According to PBEsol+D3, CuH₁₂N₂O₆Sn (space group P1̄) (biaxial ε∥ = -3%, (100) plane) has an electron effective mass of 2.87 m_e.